Zn₂Cu₃Ca₄P₅ in P6₃/mmc, no. 194
functional: r2SCAN meta-GGA
density of states effective mass for electrons: 2.0 m₀
conduction band effective density of states Nc at 300 K: 7.1e+19 cm^-3
E_CB2 − E_CB1: 0.00 eV
hole effective mass mh*: 0.27 m₀
valence-band density-of-states effective mass: 0.65 m₀
valence-band effective DOS at 300 K: 1.3e+19 cm^-3

TlInUCl6 in P-31c
functional: r²SCAN+U
density of states effective mass for electrons: 13 m₀
conduction band effective density of states Nc at 300 K: 1.1e+21 cm^-3
energy offset of the next same-spin conduction band: 0.00 eV
separation between the spin-up and spin-down conduction band minima: 0.92 eV
hole effective mass mh*: 1.5 m₀
valence-band density-of-states effective mass: 0.95 m₀

double perovskite RuCoY₂O₆
functional: r²SCAN+U
density of states effective mass for electrons: 4.7 m₀
conduction band effective density of states Nc at 300 K: 2.6e+20 cm^-3
energy offset of the next same-spin conduction band: 0.04 eV
hole effective mass mh*: 4.6 m₀
valence-band density-of-states effective mass: 9.9 m₀
valence-band effective DOS at 300 K: 7.9e+20 cm^-3

Cd₂NaF₅ in Cmcm, no. 63
functional: r2SCAN meta-GGA
density of states effective mass for electrons: 0.54 m₀
conduction band effective density of states Nc at 300 K: 1e+19 cm^-3
E_CB2 − E_CB1: 1.18 eV
hole effective mass mh*: 3.7 m₀
valence-band density-of-states effective mass: 7.5 m₀
valence-band effective DOS at 300 K: 5.2e+20 cm^-3

CrS₂IO₈ in C2/m, no. 12
functional: r²SCAN+U
density of states effective mass for electrons: 4.2 m₀
conduction band effective density of states Nc at 300 K: 2.1e+20 cm^-3
energy offset of the next same-spin conduction band: 0.03 eV
hole effective mass mh*: 5.1 m₀
valence-band density-of-states effective mass: 7.7 m₀
valence-band effective DOS at 300 K: 5.3e+20 cm^-3

Co(IO₃)₂·4H₂O in P2₁/c, no. 14
functional: r²SCAN+rVV10
density of states effective mass for electrons: 15 m₀
conduction band effective density of states Nc at 300 K: 1.5e+21 cm^-3
energy offset of the next same-spin conduction band: 0.00 eV
separation between the spin-up and spin-down conduction band minima: 0.50 eV
hole effective mass mh*: 42 m₀
valence-band density-of-states effective mass: 18 m₀

FeTiP₂O₈ in P1, no. 1
functional: r²SCAN+U
density of states effective mass for electrons: 15 m₀
conduction band effective density of states Nc at 300 K: 1.5e+21 cm^-3
energy offset of the next same-spin conduction band: 0.00 eV
valence-band density-of-states effective mass: 19 m₀
valence-band effective DOS at 300 K: 2e+21 cm^-3
splitting between the top valence band and the next same-spin band: 1.32 eV

Ce₂KCl₆ in C2/c, no. 15
functional: r²SCAN+U
density of states effective mass for electrons: 14 m₀
conduction band effective density of states Nc at 300 K: 1.3e+21 cm^-3
energy offset of the next same-spin conduction band: 0.10 eV
hole effective mass mh*: 23 m₀
valence-band density-of-states effective mass: 14 m₀
valence-band effective DOS at 300 K: 1.3e+21 cm^-3

C₁₄H₈S₂ in P2₁/c, no. 14
functional: r²SCAN+rVV10
density of states effective mass for electrons: 5.0 m₀
conduction band effective density of states Nc at 300 K: 2.8e+20 cm^-3
E_CB2 − E_CB1: 0.00 eV
hole effective mass mh*: 7.1 m₀
valence-band density-of-states effective mass: 8.3 m₀
valence-band effective DOS at 300 K: 6e+20 cm^-3

K₂TeF₆ in P31c, no. 159
functional: r2SCAN meta-GGA
density of states effective mass for electrons: 1.5 m₀
conduction band effective density of states Nc at 300 K: 4.5e+19 cm^-3
E_CB2 − E_CB1: 0.67 eV
hole effective mass mh*: 15 m₀
valence-band density-of-states effective mass: 25 m₀
valence-band effective DOS at 300 K: 3.2e+21 cm^-3

Cr₂MnTlO₈ in C2/m, no. 12
functional: r²SCAN+U
density of states effective mass for electrons: 7.7 m₀
conduction band effective density of states Nc at 300 K: 5.4e+20 cm^-3
energy offset of the next same-spin conduction band: 0.62 eV
hole effective mass mh*: 11 m₀
valence-band density-of-states effective mass: 8.0 m₀
valence-band effective DOS at 300 K: 5.7e+20 cm^-3

Rb3SmTm2S6 in C2/m
functional: r²SCAN+rVV10
density of states effective mass for electrons: 1.3 m₀
conduction band effective density of states Nc at 300 K: 3.8e+19 cm^-3
E_CB2 − E_CB1: 0.48 eV
hole effective mass mh*: 0.90 m₀
valence-band density-of-states effective mass: 1.7 m₀
valence-band effective DOS at 300 K: 5.7e+19 cm^-3